DFT results

SrIrRh in Imma, no. 74 was studied in MACE-MPA-0 (machine-learned potential), where its bulk modulus equals 125 GPa.

NaLi3Te2 in P-4m2, no. 115 was studied in MACE-MPA-0 (machine-learned potential), where its energy of formation equals -1.00 eV per atom.

Within Tersoff (force field), GeSi3 in R-3, no. 148 (+0.5% uniaxial strain along [0001]) is found to have a volume of 19.0 Å³ per atom.

Within PBEsol, ZrInGa2 in I-4m2 (on the lattice of ZrInAl2) is found to have a resistivity at 300 K of 13.4 μΩ cm.